Computed values

According to DFT-HSE06, neutral antisite Si on the Fe sublattice in tetragonal MnFeSi2 (P4/mmm) (32-atom cell, chemical potentials of the pure elements) (remark: doubtful: it includes the strain energy of another functional's geometry) has a defect formation energy of 0.48 eV.
According to r²SCAN+D3(BJ), a neutral O vacancy in trigonal LaIrSbO6 (P312) (27-atom cell, chemical potentials of the pure elements) has a defect formation energy of 3.37 eV.
At the optB88-vdW level, neutral N at an interstitial site in trigonal Zr3IrRh2Zn3 (P31m) (27-atom cell, chemical potentials of the pure elements) (remark: doubtful: it includes the strain energy of another functional's geometry) shows a defect formation energy of -1.28 eV.
According to DFT-r2SCAN, a neutral Ar interstitial in PbSn5Se6 (C2/m) (36-atom cell, from the pure elements) (remark: doubtful: the cells may differ in a second way, such as a distortion that only some of them made, so their differences needn't come from the stated change) has a defect formation energy of 2.58 eV.